Computed values

HfIr3(110) on top of KSmS2(10-14) / r²SCAN+rVV10 (remark: this method failed a lab check: work of separation) / work of separation: 2.18 J/m²
La(001) on Sr-ended SrHfO3(010) (orthorhombic perovskite structure) / r²SCAN+rVV10 (remark: this method failed a lab check: a work of adhesion's change between two substrates) / work of separation: 1.31 J/m² / work of adhesion (capped at twice the metal surface energy): 1.31 J/m² / contact angle (CA): 56 degrees
LaGa2(10-11) on top of Ti5Se4(110) / r²SCAN+rVV10 / work of separation: 1.14 J/m² / closest atomic contact across the interface: 2.77 Å / CPD: 0.07 eV
I-42m NiSi3P4(102) on P21/m ZrS3(001) / r²SCAN+rVV10 / work of separation: 0.17 J/m² / closest atomic contact across the interface: 2.29 Å / interfacial dipole: 0.08 eV
Ba2SnO4(001) on top of MgSe(100) / r²SCAN+rVV10 / work of separation: 0.62 J/m² / closest atomic contact across the interface: 1.94 Å / interfacial dipole: -2.36 eV
Ta2O5(110) with a Cu(111) overlayer / r²SCAN+rVV10 (remark: this method failed a lab check: a work of adhesion's change between two substrates) / work of separation: 1.04 J/m² / work of adhesion (capped at twice the metal surface energy): 1.04 J/m² / contact angle (CA): 116 degrees
InBr(110) on top of Sr4P2O(001) / r²SCAN+rVV10 / work of separation: 0.99 J/m² / closest atomic contact across the interface: 2.51 Å / interfacial dipole: -0.37 eV
AgInSe2(101) on top of CdSnAs2(101), fit 2 / r²SCAN+rVV10 / work of separation: 0.67 J/m² / minimum atom–atom separation across the interface: 2.58 Å / interfacial dipole: 0.12 eV
TiGa3(001) on top of Pa(110) / r²SCAN+rVV10 / work of separation: 3.22 J/m² / closest atomic contact across the interface: 2.93 Å / CPD: 0.58 eV
Bi12SiO20(110) on top of LiF(100) / r²SCAN+rVV10 / work of separation: 0.35 J/m² / closest atomic contact across the interface: 2.06 Å / interfacial dipole: -0.19 eV
CoGa(110) on top of Mg(0001) / r²SCAN+rVV10 / work of separation: 2.08 J/m² / closest atomic contact across the interface: 2.56 Å / CPD: 1.13 eV
TaN-ended Ta2N(10−11) with a CuZn(110) overlayer / r²SCAN+rVV10 / work of separation: 2.47 J/m² / work of adhesion (capped at twice the metal surface energy): 2.47 J/m² / contact angle (CA): 58 degrees / separation between the metal and substrate slabs: 1.91 Å
Ia-3 Sc2O3(100) on Cmcm SnSe(010) / r²SCAN+rVV10 / work of separation: 0.99 J/m² / closest atomic contact across the interface: 2.08 Å / interfacial dipole: -1.08 eV
Zr3Al3C5(0001) on top of ZrN(100) / r²SCAN+rVV10 / work of separation: 1.85 J/m² / closest atomic contact across the interface: 2.15 Å / CPD: 2.22 eV
TiSi2(111) [Fddd] on top of SnO(001) / r²SCAN+rVV10 (remark: this method failed a lab check: work of separation) / work of separation: 0.50 J/m²
Ca-ended CaZrO3(010) with a TiN(001) overlayer / r²SCAN+rVV10 (remark: this method failed a lab check: a work of adhesion's change between two substrates) / work of separation: 1.01 J/m² / work of adhesion (capped at twice the metal surface energy): 1.01 J/m² / contact angle (CA): 116 degrees
Imma BaPbO3(110) on Pmc21 InGaN2(100) [wurtzite (11-20)] / r²SCAN+rVV10 / work of separation: 1.66 J/m² / closest atomic contact across the interface: 1.86 Å / interfacial dipole: -0.39 eV
hexagonal BN(0001) on top of rhombohedral GeTe(11-20) / r²SCAN+rVV10 / work of separation: 0.29 J/m² / closest atomic contact across the interface: 3.57 Å / interfacial dipole: -0.25 eV
Sb2Te(0001) on top of Sr3GeO(010) / r²SCAN+rVV10 (remark: this method failed a lab check: work of separation) / work of separation: 1.00 J/m²
Ta2O5(110) with an Ir(001) overlayer / r²SCAN+rVV10 (remark: this method failed a lab check: a work of adhesion's change between two substrates) / work of separation: 1.44 J/m² / work of adhesion (capped at twice the metal surface energy): 1.44 J/m² / contact angle (CA): 127 degrees
Bi4O7(010) on top of RbDyS2(0001) / r²SCAN+rVV10 / work of separation: 1.40 J/m² / closest atomic contact across the interface: 2.75 Å / interfacial dipole: 2.52 eV
Pmn21 WTe2(001) on I-42d CuGaTe2(103) / r²SCAN+rVV10 (remark: this method failed a lab check: work of separation) / work of separation: 0.25 J/m²
ScSe(100) on top of TiAl(001) / r²SCAN+rVV10 / work of separation: 2.80 J/m² / closest atomic contact across the interface: 2.79 Å / CPD: -1.78 eV
Ba2MgWO6(110) on top of KBr(110) / r²SCAN+rVV10 / work of separation: 0.50 J/m² / closest atomic contact across the interface: 2.55 Å / interfacial dipole: 0.88 eV
Bi2GeTe4(0001) on top of PbF2(111) / r²SCAN+rVV10 / work of separation: 0.34 J/m² / closest atomic contact across the interface: 3.56 Å / interfacial dipole: 0.04 eV
BAs(110) with a Pt(001) overlayer / r²SCAN+rVV10 (remark: this method failed its lab check) / work of separation: 3.51 J/m² / work of adhesion (capped at twice the metal surface energy): 3.51 J/m² / contact angle (CA): 66 degrees
HfSe2(0001) on top of XeF2(101) / r²SCAN+rVV10 / work of separation: 0.21 J/m² / closest atomic contact across the interface: 3.06 Å / interfacial dipole: -0.03 eV
TaRuSb(110) on top of BaNb2O6(010) / r²SCAN+rVV10 / work of separation: 1.45 J/m² / closest atomic contact across the interface: 1.88 Å / interfacial dipole: 0.30 eV
Sr3SnO(100) on top of SrAg5(11-21) / r²SCAN+rVV10 / work of separation: 1.54 J/m² / closest atomic contact across the interface: 2.81 Å / CPD: -0.20 eV
LaScO3(100) with a CuPd(110) overlayer / r²SCAN+rVV10 (remark: this method failed a lab check: a work of adhesion's change between two substrates) / work of separation: 1.38 J/m² / work of adhesion (capped at twice the metal surface energy): 1.38 J/m² / contact angle (CA): 107 degrees
Be(0001) on Pd-ended PdCoO2(0001) (delafossite structure) / r²SCAN+rVV10 (remark: this method failed its lab check) / work of separation: 5.55 J/m² / work of adhesion (capped at twice the metal surface energy): 3.99 J/m² / contact angle (CA): 0 degrees
SrAg5(0001) on top of Pd2Ge(11-21) / r²SCAN+rVV10 / work of separation: 2.19 J/m² / closest atomic contact across the interface: 2.53 Å / CPD: -1.28 eV